DFT results

WC run on hexagonal AgCl (space group P63mc) finished: lowest zone-center optical phonon frequency (negative if imaginary) = 13.48 1/cm
r2SCAN run on orthorhombic CaCdHgF6 (space group Imm2) finished: enthalpy of formation = -2.78 eV/atom
MS2 run on tetragonal InAl2BN4 (space group P-42m), +3% biaxial strain in the (001) plane, other dimensions held finished: strain energy per atom = 26.16 meV/atom, average in-plane stress (tensile positive) = 13.20 GPa
PBEsol run on Mg3Zn2Te5 (space group I-4m2), +2.25% uniaxial strain along [001], other dimensions held finished: lowest zone-center optical phonon frequency (negative if imaginary) = 32.34 1/cm, average electronic part of the relative permittivity = 6.840, direction-averaged n(0) = 2.615, birefringence Δn (ne − no) = -0.031
r2SCAN run on Ba4Sn3O10 (space group I4/mmm) finished: computed E_gap = 2.20 eV
r²SCAN+rVV10 run on monoclinic KNa2TlBrCl3 (space group Pm), +1.5% biaxial strain in the (001) plane finished: computed lowest direct bandgap = 4.196 eV
LDA run on tetragonal AuInAg2 (space group P4mm) (remark: doubtful: it includes the strain energy of another functional's geometry) finished: enthalpy of formation = -0.04 eV/atom
PBEsol run on trigonal NaScCdCl6 (space group P3) finished: static relative permittivity = 20.8
PBEsol run on monoclinic MnFe2Co3 (space group P2/m) finished: density of electronic states g(E) within roughly 0.2 eV on either side of the Fermi level = 1.448 states/eV per atom, near-EF spin polarization = 32.26 %, largest atomic spin magnetic moment = 1.705 μB, Poisson's ratio (Hill) = 0.244, isotropic aggregate VP = 7.034 km/s, aggregate shear-wave velocity VS = 4.091 km/s
PBEsol run on hexagonal LiBeAs (space group P63mc) finished: lowest zone-center optical phonon frequency (negative if imaginary) = 138.5 1/cm
MACE-MPA-0 (machine-learned potential) run on beta-NaFeO2-type MgSiN2, +2.4% uniaxial strain along [100] finished: strain energy per atom = 4.542 meV/atom, longitudinal stress in uniaxial tension (+) or compression (−) = 5.648 GPa
MACE-MPA-0 (machine-learned potential) run on triclinic Ag2InGaTeSe3 (space group P1) finished: Hill shear modulus = 13.37 GPa, VRH Young's modulus = 36.14 GPa, highest Gamma-point phonon wavenumber of the calculated cell = 206.3 1/cm, E_mix (ref. Ag2In2TeSe3 and Ag2Ga2TeSe3, both C2) = -1.887 meV/atom, Poisson's ratio (Hill) = 0.351, isotropic aggregate VP = 3.258 km/s
r2SCAN run on trigonal Ni2CuAl3 (space group P-3m1) finished: a-axis lattice constant = 4.083 Å, c = 5.017 Å, ρ_calc = 6.005 g/cm^3, mean nearest-neighbour distance = 2.479 Å
HISS run on monoclinic SnSiGe3O9 (space group C2) finished: computed E_gap = 5.04 eV
PBEsol run on monoclinic Sr2Ca4Te5Se (space group C2/m) finished: average electronic part of the relative permittivity = 6.540, direction-averaged n(0) = 2.557
MGGAC run on L12 PtNi3 (space group Pm-3m), +2% biaxial strain in the (110) plane, other dimensions held finished: computed E_gap = 0.00 eV
PBEsol run on tetragonal Au2Pb2BiSb (space group P-4m2) finished: V/N = 27.2 Å3/atom
WC run on NbW2Mo3 (space group Amm2) finished: density of electronic states g(E) within roughly 0.2 eV on either side of the Fermi level = 0.486 states/eV per atom
PBEsol run on orthorhombic YRu2RhB2 (space group Cmmm) finished: enthalpy of formation = -0.58 eV/atom
r2SCAN run on orthorhombic In3P2As (space group Imm2) finished: CBM effective mass = 0.05 m₀
PET-OMat-S (machine-learned potential) run on NiAlAs (space group F-43m) finished: Hill shear modulus = 31.25 GPa, VRH Young's modulus = 86.05 GPa, elastic stiffness coefficient c11 = 151.2 GPa, elastic stiffness coefficient c12 = 98.74 GPa, elastic stiffness coefficient c44 = 35.15 GPa, Poisson's ratio (Hill) = 0.377
PBEsol run on monoclinic Y4GaSi3 (space group Cm) finished: bulk elastic modulus = 90 GPa
PET-OMat-S (machine-learned potential) run on trigonal Lu2HfN3 (space group P-3m1), on the lattice of Y2HfN3 (remark: without LO-TO splitting) finished: maximum zone-center phonon frequency (no LO-TO splitting) = 478 1/cm
BLYP run on Cs2KInCl6 (space group R-3) finished: enthalpy of formation = -1.75 eV/atom